Simulation summary

## Ag2HgSnS3Se (No. 8), +2% uniaxial strain along [010]
r2SCAN meta-GGA results
lattice constant a: 8.296 Å
lattice constant b: 8.328 Å
lattice constant c: 7.228 Å
density: 5.748 g/cm³
mean distance to the nearest neighbour: 2.492 Å
shortest distance from Sn to its first shell of neighbours: 2.425 Å

## NaAg3ZrSe4 (No. 215), -1% biaxial strain in the (111) plane
r2SCAN meta-GGA results
lattice constant a: 6.300 Å
density: 5.006 g/cm³
mean distance to the nearest neighbour: 2.634 Å
shortest distance from Se to its first shell of neighbours: 2.558 Å
longest distance from Se to its first shell of neighbours: 2.900 Å
strain normal to the (111) plane: 1.313 %